Computed values

CoSn4 in P3121, no. 152 by r2SCAN meta-GGA => bare Drude plasma energy 1.85 eV, minimum unscreened ħω_p over polarizations 1.37 eV, lowest plasmon frequency 14.48 eV, total solar absorptance of an opaque surface 35 %, T_lum (film thickness 10 nm) 9 %, hyperbolic bandwidth 0.00 eV
Au3Sn2Bi2 in C2/m by r²SCAN+rVV10 => plasma energy 5.49 eV, Fermi velocity vF (rms) 9.00 ×10⁵ m/s, ρ0λ product 15.8 ×10⁻¹⁶ Ω m², lowest free-carrier plasma energy 4.25 eV, largest principal plasma frequency 6.11 eV, best-axis ρλ 12.9 ×10⁻¹⁶ Ω m²
La3Au2Ga9 in Immm by r2SCAN meta-GGA => reflectivity for light of wavelength 450 nm 60 %, reflectivity for light of wavelength 550 nm 61 %, reflectivity for light of wavelength 633 nm 62 %, reflectivity for light of wavelength 650 nm 61 %
BaSrTe2 in P4/mmm by r²SCAN+rVV10 => conduction-band density-of-states effective mass 0.73 m₀, CB effective density of states at 300 K 1.6e+19 per cm³, CB1–CB2 separation 0.00 eV, hole effective mass 0.64 m₀, hole density-of-states effective mass 1.5 m₀, VB effective density of states at 300 K 4.5e+19 per cm³
Mg2TaNi3Sb3 in Cc, no. 9 by r2SCAN meta-GGA => conduction-band density-of-states effective mass 2.1 m₀, CB effective density of states at 300 K 7.4e+19 per cm³, CB1–CB2 separation 0.03 eV, hole effective mass 0.73 m₀, hole density-of-states effective mass 0.99 m₀, VB effective density of states at 300 K 2.5e+19 per cm³
Nb2MoSb in Ama2, no. 40 by r2SCAN meta-GGA => nearest-neighbour Nb–Mo distance 2.59 Å, shortest Nb–Nb bond length 2.61 Å, nearest-neighbour Nb–Sb distance 2.90 Å
EuYbI4 in P2/m, no. 10 by r²SCAN+rVV10 => electron occupation of the 5d subshell per europium atom 1.3, electron occupation of the 4f subshell per europium atom 7.0, centroid of the occupied Eu 4f PDOS (E_VBM = 0) -0.53 eV, electron occupation of the 5d subshell per ytterbium atom 1.5, electron occupation of the 4f subshell per ytterbium atom 13.9, centroid of the occupied Yb 4f PDOS (E_VBM = 0) -0.08 eV
KCe(SO4)2·H2O in P21/c by r²SCAN+U shifted to the HSE06 gap => static refractive index n(0) 1.56, high-frequency dielectric constant ε∞ 2.43, refractive index at a wavelength of 589 nm 1.57, Δn(λ → ∞) 0.029, optical birefringence at 589 nm 0.030, Abbe number Vd 90; vs measured: refractive index = 1.553 (single crystal, at 591 nm, least principal value, 298 K)